Simulation summary

crystal, case, functional, remark, result
4H-SiC(11-20) slab with the remaining surface sites capped by H atoms, "reaction SiH2Cl* + H* → SiH2* + HCl(g) (elimination from an adsorbed fragment; the group's Cl leaves with the other site's H) at two bonded surface atoms (Si-SiH2Cl and C-H), 1.07 nm² cell", HSE06-D3(BJ)//r²SCAN+rVV10, "its k-points omit Γ, so the gap may be too wide; the reference surface relaxed to a lower form", "E_LUMO − E_vac of the slab after reaction, with any gaseous byproduct removed -1.67 eV"
a-InGaZnO (In:Ga:Zn = 2:3:1), "O atom (bonded to 3 Ga at 1.86 to 1.99 Å), defect-free, quenched sample 4", r2SCAN, such values missed their lab check; a learned potential made the glass, C_Q(¹⁷O) 3.78 MHz; EFG asymmetry parameter η 0.67
Ge–H oxidation reaction of GeH3-H with the ClO⁻ ion in aqueous solution, "3 further explicit waters, etchant at 1 mol/L, one-step oxidation", ωB97M-V/SMD//B3LYP-D4, this method missed its lab check, "electronic energy of the reactant complex relative to the isolated reactants -15.0 kJ/mol; electronic energy of the transition state relative to the separated reactants (Ge-O forms, H-O forms, Ge-H breaks and O-Cl breaks) 87.7 kJ/mol; electronic energy ΔE of the product complex referenced to the free reactants -387.4 kJ/mol"
the reaction CH3CH2I* → CH2CH2I* + H* on Mo(110) precovered with 10.7 O per nm², 1.12 nm² cell, harmonic transition-state theory on rev-vdW-DF2, "this method missed its lab check on clean surfaces' barriers; the layer rearranges into a higher form than its reference, and a lower one may exist; the layer rearranges into a lower form than its reference; the layer has a lower arrangement that the search missed; the barrier may be too high, as the path starts above the reactants' lowest state; further bonds break past the saddle", "log10(k_rev/s⁻¹) at 300 °C, per site at unit coverages 5.8"
amorphous In-Ga oxide (In:Ga = 2:1), "O atom (bonded to 3 In and 1 Ga; 3.95 Å from the defect) at interstitial H (charge -1; as a hydroxyl; nearest metals Ga at 2.4 Å, In at 2.5 Å, In at 2.7 Å, In at 2.9 Å and In at 3.0 Å)", r2SCAN, "such values missed their lab check; a learned potential made the glass; the structure isn't a minimum in HSE06; it may ionize in a larger cell; metals trap two of the electrons, and in HSE06 such forms are almost never as stable as charge +1", C_Q(¹⁷O) -2.21 MHz; EFG asymmetry parameter η 0.28
bilayer of BiTeI (Te-Bi-I from the bottom) with its upper layer shifted 7/12 of the cell's long diagonal from AbC CaB stacking, "sites lettered from the bottom, anions in capitals, AbC AbC is at 1/3", r²SCAN+rVV10, not checked against measurements, relative energy with respect to AbC AbC stacking 16.12 meV per unit cell; d_int (distance between the layers' facing atomic planes) 3.431 Å; potential step (top vacuum minus bottom vacuum) -793.4 mV
"oxidation of the Si-Ge bond of SiH2(OH)-GeH3, a molecular model of SiGe, by CH₃C(O)OOH with HF in aqueous solution", "3 further explicit waters, etchant at 1 mol/L, its parts already together, an alternative to the lowest path found, multistep oxidation", ωB97M-V/C-PCM//B3LYP-D4, this method missed its lab check; ωB97M-V's barriers for Ge and SiGe are far above those from measured etch rates, largest free energy barrier at 25 °C measured from the reactants or any preceding minimum 97.6 kJ/mol
a-InGaZnO (In:Ga:Zn = 5:1:3), "Zn atom (neighbours O at 1.90, 2.03, 2.06 and 2.20 Å; H at 1.73 Å; nearest metal Zn at 2.93 Å; 1.73 Å from the defect) at interstitial H (charge -1; as H on metal; nearest metals Zn at 1.7 Å, Zn at 1.9 Å, In at 2.3 Å, Ga at 2.4 Å and Zn at 3.1 Å)", LAK ΔSCF on r²SCAN geometries, "not checked against measurements; a learned potential made the glass; usually not the lowest form at this charge; without the cell's charged background, about 0.2 eV higher per unit of positive charge", Zn 2p binding energy relative to the average for zinc in the defect-free film 0.07 eV